Calculated properties

reaction RuCp2(g) + 20 O3(g) → Ru(s) + 10 CO2(g) + 5 H2(g) + 20 O2(g) | CCSD(T) with measured sublimation enthalpies | reaction enthalpy ΔH at T = 298 K: -72.90 eV